Computed values

Ge/AlAs0.4375P0.5Sb0.0625 on Ge(110) | HSE06+SOC (remark: this method failed a lab check: barrier for electrons) | conduction band offset ΔE_c (positive if lower in the first layer) -0.121 eV
interface of InSb0.125As0.875 with In0.625Ga0.375As0.75Sb0.25 on InAs(001) | HSE06+SOC | conduction band offset ΔE_c (positive if lower in the first layer) 0.112 eV | valence band offset ΔE_v (positive if lower in the second layer) -0.114 eV | calculated E_g(first layer) 0.136 eV | calculated E_g(second layer) 0.134 eV
interface of AlSb0.75As0.25 with GaSb0.5625As0.4375 on GaSb(001) | HSE06+SOC | conduction band offset ΔE_c (positive if lower in the first layer) -0.686 eV | valence band offset ΔE_v (positive if lower in the second layer) -0.461 eV | calculated E_g(first layer) 1.380 eV | calculated E_g(second layer) 0.234 eV
interface of Al0.3125Ga0.6875As0.4375Sb0.5625 with Al0.5625In0.4375As on InP(001) | HSE06+SOC | conduction band offset ΔE_c (positive if lower in the first layer) -0.232 eV | valence band offset ΔE_v (positive if lower in the second layer) 0.633 eV | calculated E_g(first layer) 1.127 eV | calculated E_g(second layer) 1.528 eV
interface of AgNbO3 with KNb0.5Ta0.5O3 on AgNbO3(001) | a dielectric-dependent hybrid+SOC (remark: this method failed a lab check: barrier for electrons) | conduction band offset ΔE_c (positive if lower in the first layer) 0.222 eV
interface of KSb0.5Nb0.5O3 with SrHf0.25Zr0.75O3 on PrScO3(001) | a dielectric-dependent hybrid+SOC (remark: this method failed a lab check: barrier for electrons) | conduction band offset ΔE_c (positive if lower in the first layer) 1.634 eV
interface of GaSb0.8125As0.1875 with InSb0.0625As0.9375 on GaSb(001) | HSE06+SOC | conduction band offset ΔE_c (positive if lower in the first layer) -0.625 eV | valence band offset ΔE_v (positive if lower in the second layer) 0.462 eV | calculated E_g(first layer) 0.371 eV | calculated E_g(second layer) 0.208 eV
interface of AlP0.8125As0.1875 with Ga0.625In0.375As on GaAs(001) | HSE06+SOC | conduction band offset ΔE_c (positive if lower in the first layer) -0.066 eV | valence band offset ΔE_v (positive if lower in the second layer) -0.965 eV | calculated E_g(first layer) 1.854 eV | calculated E_g(second layer) 0.823 eV
interface of Ga0.3125In0.6875P with In0.0625Al0.9375As0.875Sb0.125 on GaAs0.8125P0.1875(001) | HSE06+SOC | conduction band offset ΔE_c (positive if lower in the first layer) 0.059 eV | valence band offset ΔE_v (positive if lower in the second layer) -0.230 eV | calculated E_g(first layer) 1.687 eV | calculated E_g(second layer) 1.515 eV
ZnO/Mg0.0625Cd0.0625Zn0.875O on ZnO(0001) | HSE06+SOC | conduction band offset ΔE_c (positive if lower in the first layer) -0.053 eV | calculated E_g(first layer) 2.472 eV | calculated E_g(second layer) 2.428 eV
In0.8125Al0.1875As/InAs0.1875P0.8125 on InP(001) | HSE06+SOC | conduction band offset ΔE_c (positive if lower in the first layer) 0.112 eV | valence band offset ΔE_v (positive if lower in the second layer) 0.304 eV | calculated E_g(first layer) 0.751 eV | calculated E_g(second layer) 1.166 eV
Si0.09375Ge0.90625/MgS on Ge(110) | HSE06+SOC (remark: this method failed a lab check: barrier for electrons) | conduction band offset ΔE_c (positive if lower in the first layer) 0.477 eV
Si/Si0.78125Ge0.21875 on Si0.78125Ge0.21875(001) | HSE06+SOC | conduction band offset ΔE_c (positive if lower in the first layer) 0.180 eV | valence band offset ΔE_v (positive if lower in the second layer) -0.122 eV | calculated E_g(first layer) 0.979 eV | calculated E_g(second layer) 1.037 eV
interface of Ga0.6875In0.3125As with Ga0.8125Al0.1875As on GaAs(001) | HSE06+SOC | conduction band offset ΔE_c (positive if lower in the first layer) 0.414 eV | valence band offset ΔE_v (positive if lower in the second layer) 0.242 eV | calculated E_g(first layer) 0.878 eV | calculated E_g(second layer) 1.534 eV
In0.8125Ga0.1875P/In0.875Al0.125P on GaAs0.4375Sb0.5625(001) | HSE06+SOC | conduction band offset ΔE_c (positive if lower in the first layer) 0.115 eV | valence band offset ΔE_v (positive if lower in the second layer) 0.095 eV | calculated E_g(first layer) 1.315 eV | calculated E_g(second layer) 1.525 eV
interface of AlSb with InSb0.0625As0.9375 on GaSb(110) | HSE06+SOC | conduction band offset ΔE_c (positive if lower in the first layer) -1.392 eV | valence band offset ΔE_v (positive if lower in the second layer) 0.169 eV | calculated E_g(first layer) 1.433 eV | calculated E_g(second layer) 0.209 eV
In0.9375Al0.0625As/InAs0.75Sb0.25 on In0.9375Al0.0625As(001) | HSE06+SOC | conduction band offset ΔE_c (positive if lower in the first layer) -0.022 eV | valence band offset ΔE_v (positive if lower in the second layer) -0.354 eV | calculated E_g(first layer) 0.433 eV | calculated E_g(second layer) 0.057 eV
interface of AlSb with In0.3125Al0.6875As0.25Sb0.75 on GaSb(001) | HSE06+SOC | conduction band offset ΔE_c (positive if lower in the first layer) -0.111 eV | valence band offset ΔE_v (positive if lower in the second layer) -0.053 eV | calculated E_g(first layer) 1.456 eV | calculated E_g(second layer) 1.292 eV
Si0.53125Ge0.46875/Si0.875Sn0.125 on Si0.25Ge0.75(110) | HSE06+SOC | conduction band offset ΔE_c (positive if lower in the first layer) -0.176 eV | valence band offset ΔE_v (positive if lower in the second layer) 0.066 eV | calculated E_g(first layer) 0.955 eV | calculated E_g(second layer) 0.845 eV
interface of LaScO3 with Pb0.5Ca0.5HfO3 on LaScO3(001) | a dielectric-dependent hybrid+SOC (remark: this method failed a lab check: barrier for electrons) | conduction band offset ΔE_c (positive if lower in the first layer) -0.755 eV
In0.4375Ga0.5625P/Al0.8125Ga0.1875As on GaAs(001) | HSE06+SOC | conduction band offset ΔE_c (positive if lower in the first layer) 0.022 eV | valence band offset ΔE_v (positive if lower in the second layer) -0.010 eV | calculated E_g(first layer) 1.955 eV | calculated E_g(second layer) 1.967 eV
In0.125Al0.875N/GaN on GaN(10−10) | HSE06+SOC | conduction band offset ΔE_c (positive if lower in the first layer) -0.514 eV | calculated E_g(first layer) 4.139 eV | calculated E_g(second layer) 3.222 eV
In0.5Al0.5P/Al0.5625Ga0.4375As0.5P0.5 on GaAs(001) | HSE06+SOC | conduction band offset ΔE_c (positive if lower in the first layer) -0.025 eV | valence band offset ΔE_v (positive if lower in the second layer) -0.294 eV | calculated E_g(first layer) 2.199 eV | calculated E_g(second layer) 1.881 eV
interface of BaZrO3 with PbZrO3 on PbZrO3(001) | a dielectric-dependent hybrid+SOC (remark: this method failed a lab check: barrier for electrons) | conduction band offset ΔE_c (positive if lower in the first layer) -0.748 eV